Calculated properties

* Nb3Ga on ZnO(10-10): r2SCAN meta-GGA specific interface energy γi 0.24 J/m^2
* ScAs/ZnS(001) contact: r2SCAN meta-GGA specific interface energy γi -0.34 J/m^2
* TaSi2 on Si(110), with segregated Ga: r2SCAN meta-GGA specific interface energy γi 1.54 J/m^2
* CaSi/AlAs(110) contact: r2SCAN meta-GGA specific interface energy γi -0.72 J/m^2
* Hf₂Ga/O-terminated diamond(001) contact: r2SCAN meta-GGA specific interface energy γi -5.53 J/m^2
* AuCu₃/H-terminated diamond(111) contact: r2SCAN meta-GGA specific interface energy γi 0.10 J/m^2
* Pt₃Sn/ZnTe(001) contact: r2SCAN meta-GGA specific interface energy γi 0.93 J/m^2
* ScIr/SiGe(001) contact: r2SCAN meta-GGA specific interface energy γi 0.61 J/m^2
* YGa on GaAs(110): r2SCAN meta-GGA specific interface energy γi -0.56 J/m^2
* PtSn on InGaP2(110): r2SCAN meta-GGA specific interface energy γi 0.45 J/m^2
* CuGa₂/AlGaSb₂(001) contact: r2SCAN meta-GGA specific interface energy γi 0.85 J/m^2
* Tl/β-Ga₂O₃(100) contact: r2SCAN meta-GGA specific interface energy γi 0.89 J/m^2
* Pt₃Si/diamond(110) contact: r2SCAN meta-GGA specific interface energy γi 3.78 J/m^2
* V5Si3 on AlGaAs2(001): r2SCAN meta-GGA specific interface energy γi 1.49 J/m^2
* TiPt₈/β-Ga₂O₃(001) contact: r2SCAN meta-GGA specific interface energy γi 1.18 J/m^2
* Ir₂P/6H-SiC(0001̄) contact: r2SCAN meta-GGA specific interface energy γi 1.17 J/m^2